Simulation summary

According to r2SCAN, LaPO4 (Cmcm) has an average QTAIM charge of La of 2.32 e, an average QTAIM charge of P of 3.87 e and an average QTAIM charge of O of -1.55 e. At the r2SCAN level, PtGeAs (P21/c, monoclinic) shows an average QTAIM charge of Pt of -0.60 e, an average QTAIM charge of Ge of 0.60 e and an average QTAIM charge of As of 0.00 e. According to r2SCAN, YZrIr2Ga4 (Amm2, orthorhombic) has an average QTAIM charge of Y of 1.72 e, an average QTAIM charge of Zr of 1.65 e, an average QTAIM charge of Ir of -1.70 e and an average QTAIM charge of Ga of 0.01 e. At the r2SCAN level, YPdIn (P-62m, hexagonal) shows an average QTAIM charge of Y of 1.68 e, an average QTAIM charge of Pd of -1.43 e and an average QTAIM charge of In of -0.26 e. According to r2SCAN, Fe3Ni4Zn (Pmmm, orthorhombic) has an average QTAIM charge of Fe of 0.36 e, an average QTAIM charge of Ni of -0.31 e and an average QTAIM charge of Zn of 0.17 e. At the r2SCAN level, Au8InGa2 (C2/m, monoclinic) shows an average QTAIM charge of Au of -0.30 e, an average QTAIM charge of In of 0.87 e and an average QTAIM charge of Ga of 0.77 e. At the r2SCAN level, SrCaPt2Ga4 (Amm2, orthorhombic) shows an average QTAIM charge of Sr of 1.37 e, an average QTAIM charge of Ca of 1.41 e, an average QTAIM charge of Pt of -1.57 e and an average QTAIM charge of Ga of 0.09 e. According to r2SCAN, CsH5I2O6F4 (P21/c) has an average QTAIM charge of Cs of 0.94 e, an average QTAIM charge of H of 0.66 e, an average QTAIM charge of I of 2.85 e, an average QTAIM charge of O of -1.17 e and an average QTAIM charge of F of -0.72 e. At the r2SCAN level, ScRh5Al4 (P4/mmm, tetragonal) shows an average QTAIM charge of Sc of 1.54 e, an average QTAIM charge of Rh of -1.94 e and an average QTAIM charge of Al of 2.04 e. At the r2SCAN level, Cr13Mn3 (Amm2, orthorhombic) shows an average QTAIM charge of Cr of 0.02 e and an average QTAIM charge of Mn of -0.10 e. At the r2SCAN level, CaGaAlS4 (Cmcm) shows an average QTAIM charge of Ca of 1.54 e, an average QTAIM charge of Ga of 1.36 e, an average QTAIM charge of Al of 2.35 e and an average QTAIM charge of S of -1.31 e. According to r²SCAN+rVV10, LiPaUSe4 (Imma, orthorhombic) has an average QTAIM charge of Li of 0.90 e, an average QTAIM charge of Pa of 2.09 e, an average QTAIM charge of U of 1.86 e and an average QTAIM charge of Se of -1.21 e. At the r²SCAN+rVV10 level, Cr2TiTe4 (C2/m, monoclinic) shows an average QTAIM charge of Cr of 0.97 e, an average QTAIM charge of Ti of 1.35 e and an average QTAIM charge of Te of -0.82 e. At the r2SCAN level, BaPt5Sn2 (Immm, orthorhombic) shows an average QTAIM charge of Ba of 1.31 e, an average QTAIM charge of Pt of -0.60 e and an average QTAIM charge of Sn of 0.85 e. According to r2SCAN, Zn2TiO4 (C2, monoclinic) has an average QTAIM charge of Zn of 1.36 e, an average QTAIM charge of Ti of 2.34 e and an average QTAIM charge of O of -1.27 e. At the r²SCAN+rVV10 level, C14H4Br10 (P-1, triclinic) shows an average QTAIM charge of C of 0.00 e, an average QTAIM charge of H of 0.05 e and an average QTAIM charge of Br of -0.02 e. According to r2SCAN, Ba2NiPd3Sb4 (P-4m2, tetragonal) has an average QTAIM charge of Ba of 1.29 e, an average QTAIM charge of Ni of -0.17 e, an average QTAIM charge of Pd of -0.63 e and an average QTAIM charge of Sb of -0.13 e. According to r2SCAN, hexagonal CoNiP has an average QTAIM charge of Co of 0.14 e, an average QTAIM charge of Ni of 0.28 e and an average QTAIM charge of P of -0.42 e. At the r2SCAN level, La6CoIr2Pt (R3, rhombohedral) shows an average QTAIM charge of La of 1.18 e, an average QTAIM charge of Co of -1.48 e, an average QTAIM charge of Ir of -1.95 e and an average QTAIM charge of Pt of -1.72 e. At the r²SCAN+rVV10 level, CsAmTe2 (R-3m) shows an average QTAIM charge of Cs of 0.76 e, an average QTAIM charge of Am of 1.51 e and an average QTAIM charge of Te of -1.13 e. At the r2SCAN level, Cr3N (C2221) shows an average QTAIM charge of Cr of 0.56 e and an average QTAIM charge of N of -1.69 e. According to r2SCAN, Sr2MgCu3Sn4 (P-4m2, tetragonal) has an average QTAIM charge of Sr of 1.39 e, an average QTAIM charge of Mg of 1.49 e, an average QTAIM charge of Cu of -0.44 e and an average QTAIM charge of Sn of -0.74 e. According to r2SCAN, LaBi7Ti6O24 (P1) has an average QTAIM charge of La of 2.18 e, an average QTAIM charge of Bi of 1.99 e, an average QTAIM charge of Ti of 2.31 e and an average QTAIM charge of O of -1.25 e. At the r²SCAN+U level, Ca6PuO8 (Fm-3m, cubic) shows an average QTAIM charge of Ca of 1.55 e, an average QTAIM charge of Pu of 2.22 e and an average QTAIM charge of O of -1.44 e.